Calculations on UNi4Zn in F-43m (+1.6% biaxial strain in the (001) plane) with SevenNet-l3i5 (machine-learned potential) yield an energy relative to the unstrained cell of 3.185 meV/atom and a mean in-plane stress, positive in tension of 2.324 GPa.
Calculations on orthorhombic iron disilicide (-2% biaxial strain in the (010) plane) with CHGNet 0.3.0+D3(BJ) (machine-learned potential) yield an energy relative to the unstrained cell of 6.371 meV/atom and a mean in-plane stress, positive in tension of -4.659 GPa.
With MACE-MPA-0+D3(BJ) (machine-learned potential), we obtain for C2N2S2Se in Pnma (+3.6% biaxial strain in the (001) plane) an energy relative to the unstrained cell of 3.851 meV/atom and a mean in-plane stress, positive in tension of 0.834 GPa.
Calculations on Co2NiAg3 in P3m1 (+2% biaxial strain in the (0001) plane, other dimensions held) with MACE-MPA-0 (machine-learned potential) yield an energy relative to the unstrained cell of 10.78 meV/atom and a mean in-plane stress, positive in tension of 5.481 GPa.
Calculations on Ca2MnO3 in Immm (+3.6% uniaxial strain along [010], other dimensions held) with rigid-ion Morse (force field) yield an energy relative to the unstrained cell of 11.31 meV/atom and a uniaxial stress, positive in tension of 7.226 GPa.
With rVV10, we obtain for SiH4 in I-43m (-2.4% biaxial strain in the (111) plane) an energy relative to the unstrained cell of 0.776 meV/atom and a mean in-plane stress, positive in tension of -0.439 GPa.
Calculations on D0a TaNi3 (-1.5% biaxial strain in the (001) plane) with PET-OMAD-S (machine-learned potential) yield an energy relative to the unstrained cell of 6.686 meV/atom and a mean in-plane stress, positive in tension of -6.230 GPa.
Calculations on Pb2CdS2Se in Imm2 (+0.75% shear strain between [001] and [100]) with MACE-MPA-0 (machine-learned potential) yield an energy relative to the unstrained cell of 0.084 meV/atom and a shear stress of 0.148 GPa.
Calculations on Cu2Al9 in P21/c (+4.5% shear strain between [010] and [100]) with r2SCAN meta-GGA (remark: doubtful) yield an energy relative to the unstrained cell of 2.963 meV/atom.
Calculations on InGa6P3As4 in R3m (+3% biaxial strain in the (0001) plane) with r2SCAN meta-GGA yield an energy relative to the unstrained cell of 20.20 meV/atom and a mean in-plane stress, positive in tension of 4.626 GPa.
Calculations on TiMoS2Se2 in P3m1 (-1.5% uniaxial strain along [11-20]) with GFN1-xTB (tight binding) (remark: doubtful: it relaxed to a cell whose proportions differ from the given one's by over 8%) yield an energy relative to the unstrained cell of 1.326 meV/atom and a uniaxial stress, positive in tension of -1.638 GPa.
With MACE-MPA-0 (machine-learned potential), we obtain for RuRh in P-3m1 (+3% uniaxial strain along [11-20], other dimensions held) an energy relative to the unstrained cell of 20.41 meV/atom and a uniaxial stress, positive in tension of 14.62 GPa.
Calculations on MnCo3 in P63/mmc (+1% biaxial strain in the (0001) plane) with MACE-MPA-0 (machine-learned potential) yield an energy relative to the unstrained cell of 2.011 meV/atom and a mean in-plane stress, positive in tension of 2.831 GPa.
Calculations on In8As7Sb in P-4m2 (+2.4% biaxial strain in the (001) plane) with r2SCAN meta-GGA yield an energy relative to the unstrained cell of 6.920 meV/atom and a mean in-plane stress, positive in tension of 1.606 GPa.
Calculations on Co5Al4 in I4/mmm (-4.5% biaxial strain in the (001) plane) with GGA-PBEsol yield an energy relative to the unstrained cell of 38.48 meV/atom and a mean in-plane stress, positive in tension of -12.35 GPa.
Calculations on Ta7Mo in R-3m (+3.6% uniaxial strain along [1-100]) with EAM (force field) yield an energy relative to the unstrained cell of 13.89 meV/atom and a uniaxial stress, positive in tension of 6.923 GPa.